Calculated properties

Task: estimate the DFT-r2SCAN result for GaSc3S2 in #71.
Answer: imaginary part of the dielectric constant due to interband transitions at 3 eV 9.2 and imaginary part of the dielectric constant due to interband transitions at 5 eV 4.6